formula	symmetry	functional	result
rhombohedral Al1 S1	R-3m, no. 166	TASK	calculated bandgap 2.18 eV
tetragonal Al2 Cu2 Ni1 Rh1 Ta2	P-4m2, no. 115	DFT (PBEsol)	ΔHf -0.35 eV/atom